Calculated properties

Compound & Symmetry & Theory & Bulk modulus [GPa] \\
\hline
Sr3As2 & Fdd2 & PET-OMat-S (machine-learned potential) & 28 \\
tetragonal BiO4Ta & I4_1/amd, no. 141 & r2SCAN meta-GGA & 128 \\
cubic CaO8PbY4 & F-43m, no. 216 & r2SCAN meta-GGA & 119 \\
tetragonal NbTlZn2 & P4/mmm, no. 123 & r2SCAN meta-GGA & 122 \\
orthorhombic NiPt2Ta & Pmmn, no. 59 & MACE-MPA-0 (machine-learned potential) & 258 \\
tetragonal Co4FeNi4 & I4/mmm, no. 139 & EAM (force field) & 172 \\
tetragonal Al3Co2Ni & I4/mmm, no. 139 & DFT (PBEsol) & 184 \\
tetragonal Ga4Ni3Sr2Zn & P-4m2, no. 115 & DFT (PBEsol) & 82 \\